Simulation summary

According to HSE, CuAlGe2P4 (I-4) has a calculated E_g^dir of 1.67 eV.